## MgAl4GeN6 in Cm
TPSS results
calculated Eg^dir: 3.277 eV

## Mg₃B₂S₆ in Pnnm
DFT-PBE results
calculated Eg^dir: 1.978 eV

## sodium pertechnetate (NaTcO₄) in I4₁/a, at 3 gigapascals
DFT-HSE06 results
calculated Eg^dir: 4.037 eV

## Ga₂Al₂P₃As in Amm2, applied [001]–[010] shear of +3.6%
HSE06@PBE results
calculated Eg^dir: 2.060 eV

## Sc₂Ge₂Se₅ in P3̄m1
DFT-HSE06 results
calculated Eg^dir: 1.192 eV

## BaSrZr₂O₆ (barium strontium zirconium oxide) in Pmm2
HSEsol results
calculated Eg^dir: 5.084 eV

## CuTe₂Br in P2₁/c, fixed CuTe₂I cell
HSEsol results
calculated Eg^dir: 1.462 eV
measured: unstrained CuTe2Br (P21/c): optical gap = 1.2 eV (single crystal, 298 K, spectral reflectance)

## SiGe in Cc
DFT-PBEsol results
calculated Eg^dir: 0.344 eV